Simulation summary

A neutral Ta-on-Al antisite (site 2 of 5) in TaWAl10 (space group P312) (36-atom cell, from the pure elements) was studied in PW91 (remark: doubtful: it includes the strain energy of another functional's geometry), where its ΔEf equals -0.32 eV.